formula & space group & functional & mean atomic volume [Å³/atom] \\
\hline
BiIn3Te6 & P21/m & r2SCAN+D3(BJ) & 33 \\